Computed values

| compound | symmetry | theory | states at the Fermi level [per eV per atom] |
|---|---|---|---|
| Ca<sub>2</sub>PtGa<sub>3</sub> | P6<sub>3</sub>/mmc | r2SCAN meta-GGA | 0.33 |